w-aluminium nitride, B_Al-Ga_Al, charge +1, spin 1/2, about C1 symmetry, nucleus: N with 4 Al at 1.87 to 1.90 Å, 2.9 Å from the atom with the most spin, the higher in isotropic coupling's size of 2 such; HSE06 hybrid DFT; isotropic ¹⁴N hfcc 3.64 MHz; ¹⁴N anisotropic hyperfine constant b (A∥ = a + 2b) 2.23 MHz; ¹⁴N quadrupole coupling constant e²qQ/h 0.10 MHz; Voronoi atomic spin population ρ 0.038 electrons; s contribution to the site's PAW-sphere spin magnetisation 0.002 electrons; site-projected net spin of p character (PAW sphere) 0.028 electrons
wurtzite gallium mononitride in #186, Ca_Ga-H_i, charge +1, spin 1/2, about C1 symmetry, nucleus: N with 3 Ga at 1.96 to 1.98 Å and 1 Ca at 2.28 Å, with the most spin; HSE06 hybrid DFT; isotropic ¹⁴N hfcc 26.6 MHz; ¹⁴N anisotropic hyperfine constant b (A∥ = a + 2b) 35.3 MHz; ¹⁴N quadrupole coupling constant e²qQ/h 4.04 MHz; η 0.03; Voronoi atomic spin population ρ 0.753 electrons; s contribution to the site's PAW-sphere spin magnetisation 0.019 electrons
BN in F-43m, B on N's site, charge 0, spin 1, about Cs symmetry, nucleus: N with 4 B at 1.54 to 1.58 Å, 2.57 Å from the atom with the most spin, mean of 2 alike; r²SCAN on HSE06 geometries (remark: the ground state is unsure; in a test radical the isotropic part was over 25% off the all-electron value); isotropic ¹⁴N hfcc 5.33 MHz; ¹⁴N anisotropic hyperfine constant b (A∥ = a + 2b) 1.58 MHz
beta-Si3N4 in P63/m, Cd on Si's site, charge 0, spin 1, about Cs symmetry, nucleus: N with 2 Si at 1.64 to 1.66 Å and 1 Cd at 2.03 Å, 3.41 Å from the atom with the most spin, mean of 2 alike; DD-PBE0 on HSE06 geometries; isotropic ¹⁴N hfcc 1.41 MHz; ¹⁴N anisotropic hyperfine constant b (A∥ = a + 2b) 1.28 MHz; ¹⁴N quadrupole coupling constant e²qQ/h -1.61 MHz; Voronoi atomic spin population ρ 0.049 electrons
monoclinic ZrO2 in P21/c, N on O's site next to N on O's site, charge +2, spin 1, on the O site with 3 Zr at a mean 2.09 Å and the O site with 3 Zr at a mean 2.09 Å, about C1 symmetry, nucleus: N with 1 N at 1.26 Å and 3 Zr at 2.29 to 2.38 Å, part of the defect, 1.26 Å from the atom with the most spin; HSE06 hybrid DFT (remark: the ground state is unsure); isotropic ¹⁴N hfcc 9.15 MHz; ¹⁴N anisotropic hyperfine constant b (A∥ = a + 2b) -9.58 MHz; ¹⁴N quadrupole coupling constant e²qQ/h -1.50 MHz; η 0.16; Voronoi atomic spin population ρ 0.735 electrons; s contribution to the site's PAW-sphere spin magnetisation 0.015 electrons